DFT results

| Compound | Symmetry | System | Theory | Remark | Result |
|---|---|---|---|---|---|
| SrPdTe | F-43m, No. 216 | lattice fixed to that of CaPdTe | PET-OMat-S (machine-learned potential) | - | lowest ω_opt(Γ) (< 0 if imaginary) 101.5 cm^-1 |
| In2Ga2AsBi3 | Pmm2, No. 25 | - | rev-vdW-DF2 | - | calculated E_g 0.00 eV |
| CaZnPtGe2 | I-4m2, No. 119 | - | DFT (PBEsol) | - | lowest ω_opt(Γ) (< 0 if imaginary) 25.98 cm^-1; phonon-induced electrical resistivity parallel to the basal plane at 300 K 32.62 uOhm cm; ρ_ph(300 K) along c 27.49 uOhm cm; electron-phonon interaction constant lambda 0.602; electron mean free path λ (300 K) 5.325 nm |
| Mg2CuAlSe4 | I-42m, No. 121 | - | DFT (PBEsol) | - | formation energy from the elements -0.89 eV per atom |
| Sr2SSe | P4/mmm, No. 123 | -2.25% (110) biaxial strain | PET-OMat-S+D3(BJ) (machine-learned potential) | - | energy difference ΔE with respect to the unstrained lattice 12.27 meV atom⁻¹; mean in-plane stress (negative in compression) -3.284 GPa |
| Al2ScZn | F-43m, No. 216 | - | vdW-DF3-opt2 | doubtful | mean carrier speed at the Fermi energy 6.006 10⁵ m/s |
| PoGa2S4 | I4/m, No. 87 | +1.2% (001) biaxial strain | vdW-DF-cx | - | energy difference ΔE with respect to the unstrained lattice 0.732 meV atom⁻¹; mean in-plane stress (negative in compression) 0.568 GPa |
| Cs2PtCl2Br2 | Pmm2, No. 25 | -2% (001) biaxial strain | DFT (r2SCAN) | without LO-TO splitting | highest Γ-point phonon frequency 302 cm^-1 |